First-principles data

Within LAK on r2SCAN geometries, GaN (space group P63mc) with 1.39% Ge occupancy of the N sites (6.1×10²⁰ Ge atoms per cm³) (non-SOC calculation, ordered array of neutral impurities, host at its undoped r2SCAN lattice constants) (remark: not checked against measurements) is found to have a calculated mean energy of the lowest minority-spin Ge p level in the gap (above the valence band edge) of 0.88 eV, a calculated bottom of the lowest minority-spin Ge p level in the gap (above the valence band edge) of 0.85 eV, a calculated top of the lowest minority-spin Ge p level in the gap (above the valence band edge) of 0.90 eV, a filling of the lowest minority-spin Ge p level in the gap of 100 % and a share on Ge of the lowest minority-spin Ge p level in the gap of 29 %. isolated Cu_ad on H:Ge(100)-(2×1) (one Ge–H bond per dimer atom) (before reaction with the surface) was studied in rev-vdW-DF2 (remark: the same calculation in r2SCAN+rVV10 missed its lab check; an atom lies within the surface), where its E<sub>b</sub> = E<sub>slab</sub> + E<sub>atom</sub> − E<sub>slab</sub>+atom equals 1.69 eV. a pair of neutral In and Re atoms in vacuum (head-on approach along the lowest potential curve found, at the stated c.m. energy) was studied in scalar-relativistic PBE0 (remark: not checked against measurements; lacks spin-orbit coupling, which matters here), where its minimum internuclear distance at a collision energy of 1 eV equals 2.136 Å, its minimum internuclear distance at a collision energy of 3 eV equals 1.998 Å, its minimum internuclear distance at a collision energy of 10 eV equals 1.782 Å, its minimum internuclear distance at a collision energy of 30 eV equals 1.535 Å and its minimum internuclear distance at a collision energy of 100 eV equals 1.239 Å. Within ωB97M-V//r2SCAN+rVV10, the reaction NH3(g) → NH2* + H* (dissociative adsorption; NH2 goes to the Si atom and H to the C atom) at two bonded surface atoms (bare Si and bare C) on otherwise H-covered 4H-SiC(11-20) (1.07 nm² cell) (remark: not checked against measurements) is found to have an adsorption energy before reaction, E(adsorbed) − E(separated) of -1.59 eV and a reaction energy relative to the separated reactants of -3.57 eV. Within PW6B95-D3(BJ)//ωB97X-D3(BJ), the product complex of the gas-phase protolysis RhCp(CO)2 + CH3OH → Rh(CH3O)(CO)2 + CpH (spin multiplicity 1) (remark: not checked against measurements) is found to have a H − H(separated reactants) at 298 K of 83.2 kJ/mol. Within HISS, interstitial F in amorphous In-Ga-Zn-O with an In:Ga:Zn atomic ratio of 3:1:2 (E<sub>F</sub> = E<sub>CBM</sub>, μ = ½E(F<sub>2</sub>)) (remark: a learned potential made the glass; not checked against measurements) is found to have a SD of E<sub>form</sub> over sites (charge state -1) of 0.32 eV. The nitrogen–gallium complex (N<sub>O</sub>–Ga<sub>Zn</sub>) in ZnGaInO<sub>4</sub> (space group P2/m, No. 10) (Ga/Zn row ordering, q = 0, O site with 2 Ga neighbors at 1.89–1.90 Å and 2 Zn neighbors at 1.99–2.34 Å) was studied in DFT-r2SCAN (remark: such values missed their lab check, which had only other elements), where its initial-state chemical shift of the gallium 2p binding energy for one atom 1.0 Å from the centre of the defect, referenced to the perfect lattice equals -0.19 eV, its initial-state chemical shift of the Ga 2p binding energy with respect to the defect-free host, averaged over 2 atoms located 2.4 Å from the center of the defect equals -0.12 eV, its initial-state chemical shift of the zinc 2p binding energy for one atom 2.4 Å from the centre of the defect, referenced to the perfect lattice equals -0.03 eV and its initial-state chemical shift of the zinc 2p binding energy for one atom 4.1 Å from the centre of the defect, referenced to the perfect lattice equals 0.11 eV. Within DFT-r2SCAN, magnesium-doped Hf<sub>0.5</sub>Zr<sub>0.5</sub>O<sub>2</sub>, antipolar orthorhombic phase (Pbca), 3.12% of cation sites doped, 1.56% of oxygen sites vacant as compensation (ε<sub>xx</sub> = ε<sub>yy</sub> = -2% referred to the polar phase's (111) plane, this phase's own lowest-energy orientation, one SQS realization, Zr<sub>16</sub>Hf<sub>15</sub>MgO<sub>63</sub>) (remark: not checked against measurements) is found to have a ΔE vs. polar Pca21 film of -16.8 meV per formula unit. Within PBE0-D3(BJ), gaseous P(NMe2)2 is found to have a molecular dipole moment of 1.64 D, a HOMO level of -4.33 eV, a calculated H-L gap of 3.02 eV, a zero-point vibrational correction of 433.4 kJ/mol, a standard absolute molar entropy, 298 K of 413 J/(mol K) and a strongest IR band position (harmonic) of 2989 1/cm. Within DFT-r2SCAN, an interstitial hydrogen atom (H<sub>i</sub>) in Si<sub>2</sub>N<sub>2</sub>O (space group Cmc2<sub>1</sub>, No. 36) (in the q = -1 charge state) (remark: such values missed their lab check) is found to have a N 1s BE shift vs. the defect-free crystal in the initial-state approximation (single atom 3.5 Å from the defect centre, 3rd highest in value of 3 environments at this distance) of -1.47 eV, an initial-state N 1s core-level shift (ΔBE) from pristine bulk for one atom in the shell 3.5 Å from the defect center, ranked 2nd of the shell's 3 site classes by decreasing value of -0.49 eV, an initial-state N 1s ΔBE referenced to the defect-free host (1 atom, distance to defect center 3.5 Å, algebraic maximum over 3 nonequivalent sites at that distance) of -0.43 eV and an initial-state chemical shift of the nitrogen 1s binding energy for one atom 4.4 Å from the centre of the defect, referenced to the perfect lattice of -0.83 eV. gaseous ZrCpF3 (name: (cyclopentadienyl)trifluorozirconium) was studied in ωB97M-V without VV10//ωB97X-D3(BJ) (remark: not checked against measurements), where its mean static electronic polarizability ⟨α⟩ equals 12.7 Å³. Within optB88-vdW//rev-vdW-DF2, the reaction CuO(acac)* → CuO* + acac* on Cu(111) (acac: acetylacetonate) (remark: this method puts whole depositions too far uphill) is found to have a reaction energy E<sub>rxn</sub>, non-interacting separate adsorbates of 0.86 eV.